Calculated properties

amorphous In-Ga oxide (In:Ga = 1:2), O atom (bonded to 3 Ga; 3.93 Å from the defect) at an O vacancy holding one H (charge -1; as H on metal; the missing O was bonded to 1 In and 3 Ga; nearest metals Ga at 1.4 Å, Ga at 2.0 Å, Ga at 2.3 Å, In at 3.1 Å and Ga at 3.3 Å)
functional: r2SCAN
remark: such values missed their lab check; a learned potential made the glass; metals trap two of the electrons, and in HSE06 such forms are almost never as stable as charge +1
¹⁷O quadrupole coupling constant (C_Q): 3.33 MHz
asymmetry parameter of the nuclear quadrupole interaction: 0.74

splitting of the silicon–hydrogen bond of SiH(GeH$_{3}$)(OH)–H (a cluster mimicking SiGe) by the OH⁻ anion in water, 3 further explicit waters, etchant at 1 mol/L, an alternative to the lowest path found, associative path
functional: LC-ωPBE-D3(BJ)/SMD//B3LYP-D4
remark: this method missed its lab check
maximum Gibbs energy rise from the reactants or any minimum to a later transition state at 25 °C: 61.8 kJ mol⁻¹

hydrogen-terminated 4H-SiC(11$\bar{2}$0) surface, reaction AlCH3(g) + H* → AlH(CH3)* (insertion in a surface bond) at a surface Si atom, 1.07 nm² cell
functional: r²SCAN+rVV10
remark: charges from the smooth valence density
Σq_Bader over the gas-derived atoms at the TS: 0.80 e
adsorbed-product Bader charge summed over the atoms from the gas: 1.32 e

rutile GeO$_{2}$, N on the O site, net spin 1 μB at charge 0 and 0 μB at charge -1
functional: r2SCAN
remark: such energies were too low in their lab check
optical ionization energy (vertical) for electron detrapping from charge -1: 2.17 eV
vertical luminescence energy for valence-band hole capture, initial defect charge -1: 0.33 eV
E$_{opt}$ (vertical), hole photoionization to the valence band from charge 0: 2.48 eV

NF$_{3}$/wz-ZnO(10$\bar{1}$0) (clean), coverage 0.75 per nm², intact
functional: HSE06-D3//r²SCAN+rVV10
remark: not checked against measurements; at best metastable, as a reacted form is lower in r2SCAN+rVV10
adsorption energy (negative if bound): -0.30 eV

α-cristobalite SiO2(101) with 4.9 single silanols per nm², reaction O-InEt2* + H2O → O-InEt(OH)* + C2H6 (co-reactant's ligand exchange; following O-H* + InEt3 → O-InEt2* + C2H6; the grafted In is bonded to one O and one OH of the surface), 1.63 nm² cell
functional: r²SCAN+rVV10
remark: this method missed its lab check on barriers
barrier height ΔE‡ referenced to the adsorbed reactant state: 1.07 eV
E$_{TS}$ relative to the separated reactants: 0.28 eV
reverse energy barrier from the product state before desorption: 1.01 eV

non-crystalline SiO$_{2}$ with 1 mol of OH per 6 mol of Si (simulation cell Si$_{36}$O$_{75}$H$_{6}$), reaction Si-O + CH3OH → Si-OCH3 + H-O of one molecule with one Si-O bond, at one 1.61 Å bond picked for a low product, with the attacked Si bonded to 4 O, and the leaving O to 2 Si at an angle of 141° to the bond, before the molecule comes
functional: r²SCAN+rVV10
remark: the glass is a bond-switching model
Bader charge on the attacked Si atom: 3.27 e
q$_{Bader}$(leaving O): -1.64 e

near-interface Si vacancy with 2 added H in an amorphous SiO$_{2}$/amorphous InGaZnO$_{4}$ stack, 1.8 Å into the amorphous SiO2 from interface 1
functional: TASK
remark: one site in one model; includes a wider rearrangement of the stack; the same calculation in HSE06 missed its lab check
defect level (+2/0) above E$_{V}$ of a-InGaZnO$_{4}$: 1.06 eV

monoclinic HfO$_{2}$ [P2$_{1}$/c, no. 14], S–Sc defect pair (S$_{\mathrm{O}}$–Sc$_{\mathrm{Hf}}$), in its lowest form at each charge
functional: r2SCAN
remark: not checked against measurements
relaxation volume of the defect with charge +1, electron chemical potential at the VBM: 5.8 Å3
ΔV$_{rel}$ (q = +1, E$_{F}$ = E$_{C}$): 6.7 Å3
rate of change of the formation energy with equibiaxial tensile strain in (001), charge +1, Fermi level at the top of the valence band: -200 meV/%
strain derivative of the defect formation energy under uniaxial tension along [100], charge state +1, Fermi level at the VBM: -41 meV/%

gaseous WF6(thf), name: hexafluoro(tetrahydrofuran)tungsten
functional: ωB97M-V//ωB97X-D3(BJ)
W 5d weight in the excess-electron MO of the fragmented anion: 65 %
F 2p weight in the excess-electron MO of the fragmented anion: 28 %
contribution from outside the free atoms' occupied shells to the added electron's orbital in the fragmented anion: 7 %
root-mean-square radius of the orbital occupied by the excess electron in the dissociated anion: 1.3 angstrom

monoclinic ZrO$_{2}$ [P2$_{1}$/c, no. 14], La on the Zr site, charge +2, spin 3/2, about C1 symmetry, nucleus: O with 1 O at 2.10 Å and 4 Zr at 2.22 to 2.45 Å, 8.09 Å from the atom with the most spin
functional: HSE06
remark: a lower, rearranged state exists
oxygen-17 hyperfine interaction tensor eigenvalue closest to zero: 0.22 MHz
principal component of A(¹⁷O) with the second-largest magnitude: 0.50 MHz
largest-magnitude principal value of the ¹⁷O hyperfine tensor: -73.5 MHz
core-polarisation term of the isotropic ¹⁷O HFCC: 21.2 MHz

second transition state in the aqueous cleavage of the Ge-Ge bond of Ge(GeH3)(OH)2-GeH3 (a cluster model of germanium) by F⁻, 6 further explicit waters, etchant at 1 mol/L, associative path; at this point: Ge-Ge breaks
functional: B3LYP-D4/C-PCM
Ge–Ge distance to the leaving group: 3.580 angstrom
magnitude of the imaginary wavenumber: 49 cm-1